formula & space group & theory & calculated electronic band gap [eV] \\
\hline
monoclinic Pd$_2$CuCl$_6$ & No. 14 & r²SCAN+rVV10 & 0.69 \\
Cs4Ba3Mg10P10 & Immm & LAK & 0.94 \\